| crystal | system | method | remark | net N GPC at 100 °C [atoms/nm²] | net Ti GPC at 100 °C [atoms/nm²] | net N GPC at 200 °C [atoms/nm²] | net Ti GPC at 200 °C [atoms/nm²] | net N GPC at 300 °C [atoms/nm²] | net Ti GPC at 300 °C [atoms/nm²] |
|---|---|---|---|---|---|---|---|---|---|
| thermal ALD of TiN on N/Ti-terminated TiN(100) from Ti(CH3)Cl3, then NH3, then H2 | doses: 10 Pa for 2 s then 100 Pa for 10 s then 100 Pa for 10 s, with 5 s purges | a mean-field microkinetic model on optB88-vdW//rev-vdW-DF2 (worse than guessing on published processes) | this model missed its lab check; the model lacks some of a nitride's states, so a lack of growth may be false; growth from the precursor alone may be false; the model has no sink for the precursor's carbon, so any that stays limits growth; no growth of TiN; that may be false, as this functional puts deposition too far uphill | 0.00 | 0.00 | 0.00 | 0.00 | 0.00 | 0.00 |